First-principles data

| Compound | Space group | System | Functional | Remark | Result |
|---|---|---|---|---|---|
| Bi5SbSe3Te6 | - | neutral missing Te atom (site 5 of 6) in a sheet, 30-atom simulation cell | HSE | - | height between the outermost atoms 7.402 Å; mean outward shift of the defect site's first shell of neighbours -0.151 Å; largest shift of a host atom 0.441 Å |
| BaGaSnH | P3m1 | (11-20) surface plane, 4.5 Å slab | r²SCAN | - | surface energy 0.7 J/m² |
| ZrOsAs | P-62m | (10-10) surface, 11.3 Å film | rev-vdW-DF2 | doubtful: it includes the strain energy of another functional's geometry | surface energy 2.2 J/m² |
| La4GeBiTe2 | P2/m | Sr-for-La substitution (next to 1 Bi, 2 Ge and 3 Te), 1/16 substitution | r²SCAN | - | density of states within about 0.4 eV of the Fermi level 0.298 states/eV per atom |